DFT results

Zn4AsNCl2 in I-4 by r²SCAN → energy of formation -0.6 eV per atom
AgSO4 in Pnma by r²SCAN → energy of formation -1.0 eV per atom
Ba2TbInSe5 in Cmc21 by r2SCAN+rVV10 → energy of formation -1.9 eV per atom
ScHfZn in I4mm by r²SCAN → energy of formation -0.2 eV per atom
ScRu2In in Cm by r²SCAN → energy of formation -0.3 eV per atom
Ni4Ir2GaSi in P-4m2 by r²SCAN → energy of formation -0.3 eV per atom
TaMoPt6 in Pmm2 by r²SCAN → energy of formation -0.5 eV per atom
CaLaAgGa in F-43m by r²SCAN → energy of formation -0.5 eV per atom
Sr2Cu4GaSn3 in P-4m2 by r²SCAN → energy of formation -0.3 eV per atom
Y11Ru4In9 in Cmmm by r²SCAN → energy of formation -0.6 eV per atom
CdSe in Pm-3n by r2SCAN+rVV10 → energy of formation -0.6 eV per atom [measured: CdSe (hexagonal, P63mc): formation enthalpy -136 kJ/mol]
La2ZnPdO6 in P21/c by r²SCAN → energy of formation -2.4 eV per atom